Calculated properties

Q: What does HSE06 give for an O vacancy with added H and F near the interface of monoclinic HfO2(001) on amorphous SiO2 (z = 0.2 Å into m-HfO2, with z = 0 at interface 1) (remark: one site in one model; this method missed its lab check)?
A: The transition level above valence band of monoclinic HfO2 (0/-2) is 5.33 eV.